[r²SCAN] tetragonal Cu2InAlSe4 in I-4, -0.75% biaxial strain in the (001) plane: volume = 22.9 Å³ per atom
[GGA-PBEsol] Ga7Al in Fm-3m: volume = 17.5 Å³ per atom